Formula & Space group & Case & Method & Unit-cell edge length a [angstrom] & b lattice parameter [angstrom] & Lattice parameter c [angstrom] & Density [g/cm^3] & Average nearest-neighbor distance [angstrom] & Minimum first-shell coordination distance d$_{min}$ of Ti [angstrom] \\
\hline
HfTiNi2Si2 & Amm2 & -1.5% biaxial strain in the (001) plane & r2SCAN & 3.559 & 3.459 & 13.90 & 7.762 & 2.479 & 2.395 \\